Simulation summary

cubic Y2O3 (Ia-3), Al on Y's site next to Si on Y's site, charge -1, on the Y site with 6 O at 2.28 Å and the Y site with 6 O at 2.25 to 2.33 Å | r²SCAN (remark: such values missed their lab check, which had only other elements) | initial-state Y 3d BE shift vs. pristine bulk (one atom, 5.4 Å from defect center) -0.07 eV